DFT results

TaWGe in P31m, Hf dopant on a Ta site, 1 of 9 replaced / DFT (r2SCAN) / lattice constant a: 7.064 Å / lattice constant c: 3.337 Å / mean distance from the doped site to its 13 nearest neighbours: 2.959 Å / change in volume per atom: 0.683 %
BaSr2Ga2Al3 in P63/mmc, Hg dopant on a Ga site, 1 of 8 replaced / DFT (r2SCAN) / density of states within about 0.4 eV of the Fermi level: 0.388 states/eV per atom
Ba2NiF6, (0001) film, about 9 Å thick (on the ordered crystal's own axes), with Sr for the outermost Ba / rVV10 / net moment: 0.22 μB per atom
potassium hexachloroniobate(IV) (K2NbCl6) in P4/mnc, neutral Cl-site vacancy (1-fold site), 36-atom simulation cell / HISS / density of states within about 0.4 eV of the Fermi level: 0.307 states/eV per atom